First-principles data

Crystal & Symmetry & Theory & Bulk modulus [GPa] \\
\hline
triclinic La$_{7}$ThTa$_{7}$SiO$_{32}$ & No. 1 & DFT (PBEsol) & 143 \\
orthorhombic WPd & No. 51 & DFT (PBEsol) & 282 \\
CoFe4Te4 & I4 & DFT (r2SCAN) & 53 \\
orthorhombic Ba$_{2}$Sr$_{2}$ZrW$_{3}$O$_{6}$N$_{6}$ & No. 38 & r²SCAN+rVV10 & 149 \\
AgCuInGaS4 & I-4 & r²SCAN+rVV10 & 75 \\
rhombohedral Mg$_{3}$N$_{2}$ & No. 148 & DFT (r2SCAN) & 97 \\
cubic Ca$_{4}$Al$_{6}$O$_{13}$ & No. 217 & DFT (PBEsol) & 98 \\
tetragonal ScMnCo & No. 99 & DFT (r2SCAN) & 89 \\
tetragonal Sc$_{4}$Ir$_{3}$Hg$_{2}$ & No. 139 & DFT (r2SCAN) & 116 \\
monoclinic GdMgZn$_{2}$N$_{16}$H$_{32}$Cl$_{8}$ & No. 12 & r²SCAN+rVV10 & 23 \\
rhombohedral Ca$_{2}$HfTiO$_{6}$ & No. 146 & r²SCAN+U & 146 \\
orthorhombic V$_{3}$O$_{7}$ & No. 59 & DFT (r2SCAN) & 56 \\